First-principles data

tetragonal neptunium osmium silicide (NpOs2Si2) (I4/mmm), Pt_Os, 1 out of 10 by r2SCAN meta-GGA => energy of substitution -1.12 eV